We ran harmonic transition-state theory on RPBE//rev-vdW-DF2 on the reaction Sc(CH3C(O)CHC(CH2)O)(acac)* → Sc(acac)* + CH3C(O)CHC(CH2)O* on Sc/Si-terminated ScSi(010) (axes c < a < b) (acac: acetylacetonate) (remark: only an estimate, as no saddle converged) and found that its log10 of the forward rate constant in s⁻¹ (200 °C) is -14.2, its log10 of the forward rate constant in s⁻¹ (300 °C) is -9.5, its log10 of the forward rate constant in s⁻¹ (400 °C) is -6.2 and its log10 of the backward rate constant in s⁻¹ (300 °C, per site at unit coverages) is 3.0.
We ran transition-state theory on rev-vdW-DF2//r²SCAN+rVV10 on the etch step (*N)SiF3 + HF(g) + HF(g) → *NH + HF(g) + SiF4(g) (HF breaking the last Si-N back bond, with a second HF as the proton's relay; once the site has reacted with 2 HF) on a-Si3N4 with coverages of 4.3 nm⁻² for F and 4.3 nm⁻² for NH (Si site with initial Si-F bond lengths of 1.57, 1.57 and 1.58 Å and Si-N of 1.68 Å, cleavage of the 1.68 Å bond, 1.16 nm² surface cell) (remark: r2SCAN+rVV10 missed its lab check on barriers; a higher saddle may lie on the way; a proton is already shared or passed in the adsorbed state; its edge-sharing tetrahedra may be unusually reactive; one patch of a glass that a learned potential made; one site of one small amorphous model; the reference surface relaxed to a lower form; the surface is metastable, as it has a lower form) and found that its log10 of the rate constant of crossing the barrier in s⁻¹ (from the adsorbed state, 25 °C) is -10.7, its log10 of the rate constant of crossing the barrier in s⁻¹ (from the adsorbed state, 250 °C) is -0.9 and its log10 of the rate constant of crossing the barrier in s⁻¹ (from the adsorbed state, 600 °C) is 4.4.
We ran PBE0-D3(BJ)/SMD//B3LYP-D4 with no outer waters on the aqueous conversion of [Hg(C2H3O2)(OH)(H2O)2] (distorted seesaw, singlet, ligand bound by 1 carboxyl O) to [Hg(C2H3O2)(OH)(H2O)] (T-shaped, singlet, ligand bound by 1 carboxyl O) (balanced by liquid water; ligand, in any protonation state: acetate) (remark: not checked against measurements) and found that its standard Gibbs energy change at 25 °C is -10.9 kJ/mol.
We ran r²SCAN on a freestanding 2.95-nm-thick (001)-oriented thin film of NbAs (niobium arsenide) (space group I4_1md) (non-symmetric slab, 20 layers of atoms, niobium-terminated upper face decorated with ordered nitrogen adatoms at an areal density of 8.3 nm⁻²) (remark: this method missed its lab check on elements' work functions) and found that its work function (mean of the top and bottom faces) is 5.98 eV.
We ran rev-vdW-DF2 on an ordered monolayer of the alkene C12H7F17 (Ge-H* + R-CH=CH2 → Ge-CH2CH2R*, R = 1H,1H,2H,2H-perfluorodecyl) on Ge(111) surface whose outermost atoms are each bonded to one terminal H (3.61 molecules/nm², 2 per cell) (remark: not checked against measurements) and found that its reaction energy per molecule (from the uncoated surface and the gas, negative if favourable) is -1.91 eV and its reaction energy per area (from the uncoated surface and the gas, negative if favourable) is -6.9 eV/nm².
When a Ga atom (bonded to 6 O; 3.11 Å from the defect) at interstitial H (charge -1; as H on metal; nearest metals Ga at 1.8 Å, In at 1.9 Å, Ga at 2.5 Å, Ga at 2.9 Å and Ga at 3.1 Å) in indium gallium oxide (amorphous, 2 In per 1 Ga) is calculated with HSE06 on r²SCAN geometries (remark: such values missed their lab check; a learned potential made the glass; usually not the lowest form at this charge), the quadrupole coupling C_Q of ⁷¹Ga is -21.1 MHz.
When the etch step (*O)SiCl3 + HF(g) → *OH + SiCl3F(g) (HF breaking the last Si-O back bond; once the site has reacted with 2 HCl) on Cl/α-cristobalite SiO2(101) at a coverage of 4.9 nm⁻² (periodic slab with a lateral area of 1.63 nm²) is calculated with HSE06-D3(BJ)//r²SCAN+rVV10 (remark: not checked against measurements), the adsorption energy before reaction (negative if bound) is -0.23 eV, the reaction energy (from the separated reactants to the separated products) is 0.11 eV, the reaction energy (from the separated reactants to the separated products, at the best site found) is 0.01 eV, the reaction energy (from the separated reactants to the adsorbed products, before desorption) is -0.34 eV and the desorption energy of the gaseous product is 0.45 eV.
We ran r²SCAN on r²SCAN+rVV10 geometries on the reaction Hf-O + NH3 → Hf-NH2 + H-O of one molecule with one Hf-O bond in amorphous HfAl2O5 network (at one 3.89 Å bond chosen for a low-lying TS, where the attacked Hf has 6 O neighbors and the leaving O has 1 Al and 2 Hf, at 64°, 67° and 134° to the bond) (remark: barely checked against measurements; a learned potential made the glass; other bonds change too; probably about 0.2 eV too low, to judge by coupled cluster on molecules; the search is unsure in glasses with a metal; the attacked bond doesn't fully break; a higher saddle may lie on the way) and found that its activation barrier (from the molecule's lowest state beside the bond) is 0.47 eV.